rhodium interstitial in amorphous Hf2Si2O5N2 (charge +1, mean over cells' lowest sites) was studied in r2SCAN (remark: this method missed its lab check; a learned potential made the glass), where its NN distance around Rh equals 2.05 Å.

an interstitial Rh atom in hydrogenated amorphous silicon containing 10 at.% hydrogen (charge -1, mean over cells' lowest sites) was studied in r2SCAN (remark: this method missed its lab check; a learned potential made the glass), where its NN distance around Rh equals 2.25 Å.